First-principles data

WOF4 + H2S → W(OH)(SH)F4 (addition, gas phase)
functional: ωB97X-D3(BJ)
H-S distance (broken bond, in the product): 2.99 Å
H-S Mayer bond order (broken bond, in the product): 0.00
W-S distance (new bond in the product): 2.36 Å
W-S Mayer bond order (new bond in the product): 1.23
H-O distance (new bond in the product): 0.96 Å
H-O Mayer bond order (new bond in the product): 0.92